Computed values

Compound  System  Method  Remark  ΔE of the final state (reference: dangling bond alone at q = 0, free H2, one hole at the In0.5Ga0.5As VBM) [eV]
As3≡Ga• dangling bond near the Al2O3/In0.5Ga0.5As(110) interface  1.2 Å into the In0.5Ga0.5As from interface 1, the upper (110) face of In0.5Ga0.5As against Al2O3, total charge +1, reaction: Ga-H + H on an anion → bare Ga + H2  HISS  one path at one site in one model; an end point may not be fully relaxed; the products have a lower arrangement; not checked against measurements  -0.75